DFT results

TiPdTe₄ (P3̄m1, #164) (in the PtPdTe₄ lattice) was studied in DFT-PBEsol (remark: doubtful), where its orientationally averaged unscreened plasma frequency equals 2.612 eV, its bare in-plane plasma frequency ω_p,ab equals 2.960 eV and its free-carrier plasma energy in the c direction equals 1.715 eV.
Within DFT-PBEsol, TiMo₅ (P3̄m1, #164) is found to have an orientationally averaged unscreened plasma frequency of 6.974 eV, a bare in-plane plasma frequency ω_p,ab of 7.153 eV, a free-carrier plasma energy in the c direction of 6.602 eV, a bulk resistivity × MFP, directional mean of 7.706 10⁻¹⁶ Ω m², an in-plane ρ_0 × λ (⊥ c) of 7.507 10⁻¹⁶ Ω m² and a c-axis resistivity–mean free path product of 8.139 10⁻¹⁶ Ω m².
Within DFT-PBEsol, TiAg₂ (Cmcm, #63) (in the TiCu₂ lattice) (remark: doubtful) is found to have an orientationally averaged unscreened plasma frequency of 1.542 eV.
Mg₃In₂ (P3̄m1, #164) was studied in DFT-r2SCAN, where its orientationally averaged unscreened plasma frequency equals 5.589 eV, its bare in-plane plasma frequency ω_p,ab equals 5.229 eV, its free-carrier plasma energy in the c direction equals 6.247 eV, its bulk resistivity × MFP, directional mean equals 14.38 10⁻¹⁶ Ω m², its in-plane ρ_0 × λ (⊥ c) equals 15.49 10⁻¹⁶ Ω m² and its c-axis resistivity–mean free path product equals 12.58 10⁻¹⁶ Ω m².
Within DFT-PBEsol, TaGeSi (C2/m) (remark: doubtful) is found to have an orientationally averaged unscreened plasma frequency of 5.553 eV.
Within DFT-r2SCAN, ScGa₃Al₂ (P3̄m1, #164) (remark: doubtful) is found to have an orientationally averaged unscreened plasma frequency of 4.368 eV, a bare in-plane plasma frequency ω_p,ab of 4.844 eV, a bulk resistivity × MFP, directional mean of 24.72 10⁻¹⁶ Ω m² and a c-axis resistivity–mean free path product of 36.42 10⁻¹⁶ Ω m².
Within DFT-PBEsol, Zr3TiC (Pm-3m) is found to have an orientationally averaged unscreened plasma frequency of 3.705 eV, a bulk resistivity × MFP, directional mean of 10.69 10⁻¹⁶ Ω m², a ν_VRH of 0.284, a longitudinal sound velocity v_l (polycrystalline) of 6.212 km/s, a polycrystalline shear wave velocity of 3.411 km/s and a Debye temperature (elastic) of 428.6 K.
Within DFT-PBEsol, TaRhCu₄ (F4̄3m, #216) (remark: doubtful: two programs disagree under PBEsol) is found to have an orientationally averaged unscreened plasma frequency of 2.577 eV.
Within DFT-r2SCAN, ZnSn₂ (Fm3̄m, #225) is found to have an orientationally averaged unscreened plasma frequency of 7.343 eV and a bulk resistivity × MFP, directional mean of 11.15 10⁻¹⁶ Ω m².
Within DFT-PBEsol, Hf₃Zn₂Ga (P3̄m1, #164) is found to have an orientationally averaged unscreened plasma frequency of 3.857 eV, a bare in-plane plasma frequency ω_p,ab of 3.880 eV, a free-carrier plasma energy in the c direction of 3.811 eV, a bulk resistivity × MFP, directional mean of 14.24 10⁻¹⁶ Ω m², an in-plane ρ_0 × λ (⊥ c) of 14.04 10⁻¹⁶ Ω m² and a c-axis resistivity–mean free path product of 14.65 10⁻¹⁶ Ω m².
La₂In₃Ge (Pmm2, #25) was studied in DFT-r2SCAN, where its orientationally averaged unscreened plasma frequency equals 3.169 eV and its bulk resistivity × MFP, directional mean equals 24.96 10⁻¹⁶ Ω m².
Y2Pt2Cu (Immm) was studied in DFT-r2SCAN, where its orientationally averaged unscreened plasma frequency equals 3.524 eV and its bulk resistivity × MFP, directional mean equals 20.51 10⁻¹⁶ Ω m².